DFT results

Task: estimate the MACE-MPA-0 (machine-learned potential) result for lithium lanthanum gallium oxide (Li2LaGaO4) (I-42m, #121).
Answer: elastic constant C44 48.06 GPa, Poisson's ratio (Hill average) 0.310, longitudinal speed of sound in a polycrystal 5.797 km/s, transverse speed of sound in a polycrystal 3.044 km/s and elastic Debye temperature 443.8 K

Task: estimate the Stillinger-Weber (force field) result for ordered Cd0.4Zn0.6S0.2Te0.8 (R3m, #160).
Answer: elastic constant C44 21.13 GPa, Poisson's ratio (Hill average) 0.321, longitudinal speed of sound in a polycrystal 3.784 km/s, transverse speed of sound in a polycrystal 1.942 km/s and elastic Debye temperature 212.2 K

Task: estimate the SOGGA result for SnB2TiSe6 (R-3, #148).
Answer: elastic constant C44 21.49 GPa, Poisson's ratio (Hill average) 0.307, longitudinal speed of sound in a polycrystal 3.997 km/s, transverse speed of sound in a polycrystal 2.110 km/s and elastic Debye temperature 249.3 K

Q: What does PET-OMAD-S (machine-learned potential) give for ordered MgGa1.5Al0.5O4 (R3m, #160)?
A: The elastic constant C44 is 67.75 GPa, the Poisson's ratio (Hill average) is 0.307, the longitudinal speed of sound in a polycrystal is 7.583 km/s, the transverse speed of sound in a polycrystal is 4.005 km/s and the elastic Debye temperature is 615.7 K.

Q: What does PET-MAD-S 1.6 (machine-learned potential) give for cesium lithium zinc fluoride (CsLiZnF6) (P312, #149)?
A: The elastic constant C44 is 11.79 GPa, the Poisson's ratio (Hill average) is 0.305, the longitudinal speed of sound in a polycrystal is 3.178 km/s, the transverse speed of sound in a polycrystal is 1.683 km/s and the elastic Debye temperature is 219.7 K.

Task: estimate the PET-OMat-S (machine-learned potential) result for PdZnF4 (I-4).
Answer: elastic constant C44 5.49 GPa, Poisson's ratio (Hill average) 0.325, longitudinal speed of sound in a polycrystal 2.170 km/s, transverse speed of sound in a polycrystal 1.104 km/s and elastic Debye temperature 144.1 K

Task: estimate the PET-OMat-S (machine-learned potential) result for VWMo2Si8 (P4/mmm).
Answer: elastic constant C44 173.8 GPa, Poisson's ratio (Hill average) 0.189, longitudinal speed of sound in a polycrystal 7.754 km/s, transverse speed of sound in a polycrystal 4.803 km/s and elastic Debye temperature 663.5 K

Q: What does SevenNet-0 (machine-learned potential) give for LaZnGa2 (P4/mmm)?
A: The elastic constant C44 is 33.36 GPa, the Poisson's ratio (Hill average) is 0.317, the longitudinal speed of sound in a polycrystal is 3.783 km/s, the transverse speed of sound in a polycrystal is 1.960 km/s and the elastic Debye temperature is 232.2 K.

Task: estimate the HSE result for V2Ru3Zn (P4/mmm).
Answer: elastic constant C44 125.1 GPa, Poisson's ratio (Hill average) 0.274, longitudinal speed of sound in a polycrystal 6.509 km/s, transverse speed of sound in a polycrystal 3.632 km/s and elastic Debye temperature 508.6 K

Q: What does PET-OMat-S (machine-learned potential) give for Ti3C2As (P6_3/mmc, #194)?
A: The elastic constant C44 is 136.4 GPa, the Poisson's ratio (Hill average) is 0.252, the longitudinal speed of sound in a polycrystal is 7.844 km/s, the transverse speed of sound in a polycrystal is 4.520 km/s and the elastic Debye temperature is 647.5 K.

Task: estimate the PET-OMAD-S+D3(BJ) (machine-learned potential) result for strontium calcium phosphide (SrCa2P2) (P-3m1, #164).
Answer: elastic constant C44 39.02 GPa, Poisson's ratio (Hill average) 0.269, longitudinal speed of sound in a polycrystal 5.055 km/s, transverse speed of sound in a polycrystal 2.844 km/s and elastic Debye temperature 316.7 K

Q: What does PET-OMat-S (machine-learned potential) give for ScAu5 (P-62m)?
A: The elastic constant C44 is 18.24 GPa, the Poisson's ratio (Hill average) is 0.416, the longitudinal speed of sound in a polycrystal is 3.087 km/s, the transverse speed of sound in a polycrystal is 1.171 km/s and the elastic Debye temperature is 150.1 K.